Calculated properties

DFT (r2SCAN) predicts that neutral antisite indium on the platinum sublattice (In_Pt) (next to 6 In and 2 Pt) in In4Pt3 (R-3m, #166) (28-atom cell) has a mean outward relaxation of the nearest neighbours around the defect of 0.119 Å and a largest atomic shift in the host crystal of 0.187 Å.

DFT (r2SCAN) gives a neutral rhodium-site vacancy (V_Rh) (4-fold site) in Zn2Rh2Sr (I4/mmm, #139) (30-atom cell) a mean outward relaxation of the nearest neighbours around the defect of -0.057 Å and a largest atomic shift in the host crystal of 0.078 Å.

r2SCAN+D3(BJ) gives a neutral platinum-site vacancy (V_Pt) (site 3 of 3) in Pt3SnSSe7 (P3m1, #156) (48-atom cell) a mean outward relaxation of the nearest neighbours around the defect of 0.012 Å and a largest atomic shift in the host crystal of 0.337 Å.

DFT (r2SCAN) gives a neutral oxygen-site vacancy (V_O) in double perovskite ReCoBa2O6 (40-atom cell) (remark: not the ground state; doubtful) a mean outward relaxation of the nearest neighbours around the defect of -0.002 Å and a largest atomic shift in the host crystal of 0.083 Å.